Q: What does MS-PBEl give for a two-dimensional (2D) nanosheet of Mo₂SeTe₃ (space group P2/m) (1 ML) (remark: doubtful)?
A: The CBM depth below vacuum is 3.63 eV.

Task: estimate the DFT-r2SCAN result for a two-dimensional (2D) nanosheet of Mg₂MnI₆ (space group P3̄1m) (2-layer stack).
Answer: CBM depth below vacuum 3.44 eV

Q: What does DFT (LDA) give for the (100) surface plane of K₂NaScF₆ (space group I4/m) (11.9 Å slab)?
A: The CBM depth below vacuum is 2.22 eV.

Task: estimate the SCAN result for the (100) surface plane of Pb₂SnS₃ (space group Imm2) (8.3 Å slab).
Answer: CBM depth below vacuum 3.44 eV

Q: What does AM05 give for the (100) surface plane of In₂Al₃Sb₅ (space group I4̄m2) (4.5 Å slab)?
A: The CBM depth below vacuum is 3.44 eV.

Q: What does HISS give for the (112̄0) surface plane of BaAlSnH (space group P3m1) (11.4 Å slab)?
A: The CBM depth below vacuum is 3.26 eV.

Q: What does DFT-PBEsol give for a slab model of the (112̄0) surface of nickel(III) fluoride (around 10 angstroms thick, outermost fluorine swapped out for chlorine)?
A: The CBM depth below vacuum is 5.83 eV.

Q: What does DFT (LDA) give for the (010) surface of KCNS (space group Pbcm) (9.9 Å film)?
A: The CBM depth below vacuum is 2.07 eV.